{"compound": "diamond cubic Si", "space_group": "Fd-3m", "system": "Ta on Si's site, charge -1, spin 1, about Td symmetry", "method": "r2SCAN on HSE06 geometries", "total silicon spin population [electrons]": 0.87, "total tantalum spin population [electrons]": 1.12}